{"compound": "MgPdAu₄", "space_group": "C2/m", "method": "r2SCAN", "C11 [GPa]": 190, "C12 [GPa]": 123, "C13 [GPa]": 109, "C22 [GPa]": 181, "C23 [GPa]": 113, "C33 [GPa]": 206}
{"compound": "Hf₃ZrO", "space_group": "Pm3̄m", "method": "r2SCAN", "C11 [GPa]": 211, "C12 [GPa]": 103, "C44 [GPa]": 99.4}
{"compound": "Ba(PF₆)F", "space_group": "P1̄", "method": "r2SCAN", "C11 [GPa]": 73.0, "C12 [GPa]": 17.4, "C13 [GPa]": 12.2, "C22 [GPa]": 60.1, "C23 [GPa]": 24.6, "C33 [GPa]": 46.6}
{"compound": "Y₄TeSeS₂", "space_group": "P2/m", "method": "r2SCAN", "C46 [GPa]": 27.9}
{"compound": "BaSr₂CaIn₄", "space_group": "R3̄m", "method": "r2SCAN", "C11 [GPa]": 58.3, "C12 [GPa]": 19.8, "C13 [GPa]": 15.3, "C33 [GPa]": 50.9, "C44 [GPa]": 16.3, "C14 [GPa]": -9.2}
{"compound": "Ba₃Hf₂O₅S₂", "space_group": "I4/mmm", "method": "r2SCAN", "C11 [GPa]": 229, "C12 [GPa]": 89.1, "C13 [GPa]": 34.4, "C33 [GPa]": 146, "C44 [GPa]": 41.4, "C66 [GPa]": 103}
{"compound": "C₇H₇BrO", "space_group": "P2₁", "method": "r2SCAN+rVV10", "C46 [GPa]": 3.4}
{"compound": "CaCoIrGe₂", "space_group": "I4̄m2", "method": "r2SCAN", "C11 [GPa]": 205, "C12 [GPa]": 63.5, "C13 [GPa]": 65.3, "C33 [GPa]": 172, "C44 [GPa]": 65.7, "C66 [GPa]": 81.9}
{"compound": "Cu₇ZnAl₄", "space_group": "P1̄", "method": "r2SCAN", "C45 [GPa]": 32.2, "C46 [GPa]": 0.7, "C56 [GPa]": -4.2}
{"compound": "W₃NiP₄", "space_group": "Pm", "method": "r2SCAN", "C44 [GPa]": 96.9, "C55 [GPa]": 105, "C66 [GPa]": 146, "C15 [GPa]": 7.1, "C25 [GPa]": -6.1, "C35 [GPa]": -5.0}
{"compound": "Ca2Si9B36C", "space_group": "Cm", "method": "r2SCAN", "C11 [GPa]": 320, "C12 [GPa]": 66.6, "C13 [GPa]": 89.7, "C22 [GPa]": 327, "C23 [GPa]": 117, "C33 [GPa]": 294}
{"compound": "Sr₄PdCu₃", "space_group": "Pmm2", "method": "r2SCAN", "C11 [GPa]": 54.6, "C12 [GPa]": 23.3, "C13 [GPa]": 22.4, "C22 [GPa]": 60.6, "C23 [GPa]": 22.7, "C33 [GPa]": 37.4}
{"compound": "LaRhTe", "space_group": "F-43m", "method": "r2SCAN+rVV10", "C11 [GPa]": 177, "C12 [GPa]": 56.8, "C44 [GPa]": 24.1}
{"compound": "NiPSe₄", "space_group": "C2/m", "method": "r2SCAN+rVV10", "C46 [GPa]": -16.4}
{"compound": "C₁₀H₈Cl₂MnN₂", "space_group": "Pban", "method": "r2SCAN+rVV10", "C44 [GPa]": 1.9, "C55 [GPa]": 2.6, "C66 [GPa]": 1.7}
{"compound": "MnIn3O6", "space_group": "R-3", "method": "r2SCAN+U", "C15 [GPa]": 13.4}
{"compound": "Zr₂Te₄O₁₁Cl₂", "space_group": "P1̄", "method": "r2SCAN+rVV10", "C11 [GPa]": 115, "C12 [GPa]": 24.7, "C13 [GPa]": 32.5, "C22 [GPa]": 41.5, "C23 [GPa]": 20.6, "C33 [GPa]": 121}
{"compound": "Pt6GaSn", "space_group": "I-42m", "method": "r2SCAN", "C11 [GPa]": 328, "C12 [GPa]": 159, "C13 [GPa]": 179, "C33 [GPa]": 295, "C44 [GPa]": 79.9, "C66 [GPa]": 57.9}
{"compound": "C₁₂H₉ClN₄OS", "space_group": "P1̄", "method": "r2SCAN+rVV10", "C24 [GPa]": 6.9, "C25 [GPa]": 0.8, "C26 [GPa]": -0.2, "C34 [GPa]": 4.6, "C35 [GPa]": -0.5, "C36 [GPa]": 3.3}
{"compound": "ZnMn3F8", "space_group": "C222", "method": "r2SCAN+U", "C44 [GPa]": 8.8, "C55 [GPa]": 22.7, "C66 [GPa]": 20.4}
{"compound": "AsSe2", "space_group": "C2/m", "method": "r2SCAN+rVV10", "C11 [GPa]": 95.1, "C12 [GPa]": 31.6, "C13 [GPa]": 20.7, "C22 [GPa]": 86.4, "C23 [GPa]": 10.3, "C33 [GPa]": 25.7}
{"compound": "Sc₆Sb₂As₃Te", "space_group": "C2/m", "method": "r2SCAN", "C46 [GPa]": -8.2}
{"compound": "ScPdZn", "space_group": "Cmcm", "method": "r2SCAN", "C44 [GPa]": 44.4, "C55 [GPa]": 66.8, "C66 [GPa]": 39.7}
{"compound": "Y₃Ag₄Ga₂", "space_group": "C2/m", "method": "r2SCAN", "C46 [GPa]": -2.2}
{"compound": "Hf₂IrGa₃", "space_group": "Cm", "method": "r2SCAN", "C11 [GPa]": 257, "C12 [GPa]": 115, "C13 [GPa]": 91.2, "C22 [GPa]": 226, "C23 [GPa]": 133, "C33 [GPa]": 205}
{"compound": "CaAg₄Si₂", "space_group": "Cmmm", "method": "r2SCAN", "C44 [GPa]": 48.0, "C55 [GPa]": 29.5, "C66 [GPa]": 43.5}
{"compound": "Ca₃Pd₈Pt", "space_group": "R3̄m", "method": "r2SCAN", "C11 [GPa]": 186, "C12 [GPa]": 91.3, "C13 [GPa]": 83.7, "C33 [GPa]": 208, "C44 [GPa]": 37.7, "C14 [GPa]": 7.3}
{"compound": "LaMoO₄", "space_group": "C2/c", "method": "r2SCAN+U", "C44 [GPa]": 56.3, "C55 [GPa]": 53.5, "C66 [GPa]": 48.0, "C15 [GPa]": 13.2, "C25 [GPa]": 4.2, "C35 [GPa]": -14.3}
{"compound": "C₃₂H₃₀Ag₂N₄O₈", "space_group": "P1̄", "method": "r2SCAN+rVV10", "C11 [GPa]": 30.5, "C12 [GPa]": 8.7, "C13 [GPa]": 19.4, "C22 [GPa]": 28.3, "C23 [GPa]": 13.3, "C33 [GPa]": 162}
{"compound": "Ca₃Ir₂Ga₃", "space_group": "Pnma", "method": "r2SCAN", "C11 [GPa]": 109, "C12 [GPa]": 66.3, "C13 [GPa]": 53.0, "C22 [GPa]": 145, "C23 [GPa]": 53.1, "C33 [GPa]": 87.3}
{"compound": "NaNi(SO4)F·2H2O", "space_group": "P21/m", "method": "r2SCAN+U", "C11 [GPa]": 83.6, "C12 [GPa]": 36.4, "C13 [GPa]": 31.3, "C22 [GPa]": 106, "C23 [GPa]": 33.5, "C33 [GPa]": 84.7}
{"compound": "Ca₂Ir₂Ga", "space_group": "C2/c", "method": "r2SCAN", "C11 [GPa]": 161, "C12 [GPa]": 66.5, "C13 [GPa]": 96.2, "C22 [GPa]": 120, "C23 [GPa]": 57.0, "C33 [GPa]": 140}